DFT results

When Li4VO4F [Cc] is calculated with HSE06, the HSE06 mean effective mass m* of the heavier charge carrier is 10.36 m_0.